DFT results

anatase TiO2 (I41/amd), Fe on Ti's site, net spin 5 μB at charge -1 and 4 μB at charge -2
functional: HSE06 hybrid DFT
remark: such energies were too low in their lab check
vertical optical ionization energy, electron to the conduction band, initial charge state -2: 0.78 eV

Si, Sb on a lattice site paired with an interstitial F atom (Sb$_\text{Si}$–F$_\text{i}$), spin magnetic moments of 0 and 1 μB in charge states +2 and +1, respectively
functional: HSE06 hybrid DFT
remark: one charge is never the lowest (negative U); the pair isn't bound at some charges; such energies were too low in their lab check
vertical optical ionization energy, electron to the conduction band, initial charge state +1: 0.62 eV
vertical luminescence energy for valence-band hole capture, initial defect charge +1: 0.53 eV

ordered Hf$_{0.5}$Zr$_{0.5}$O$_{2}$ (Pc, monoclinic), F-for-O substitution paired with an interstitial H atom (F$_\text{O}$–H$_\text{i}$), O site, CN = 1 Hf + 2 Zr, ⟨d⟩ = 2.11 Å, M = 1 μB (q = +1) and 0 μB (q = 0), metastable geometry for q = 0
functional: HISS
remark: one charge is never the lowest (negative U); such values missed their lab check
vertical optical ionization energy, electron to the conduction band, initial charge state 0: 1.96 eV